Calculated properties

| compound | system | functional | remark | stable charge state across the a-InGaZn4O7 band gap [e] |
|---|---|---|---|---|
| oxygen vacancy near the a-Al2O3/a-InGaZn4O7 interface | distance to interface 2 = 3.9 Å, in a-Al2O3, Al coordination number 4 | HISS | one site in one model; shallow levels aren't counted; a nearby site is lower; a lower state of another sort isn't counted; a lower structure may be missing | 2 |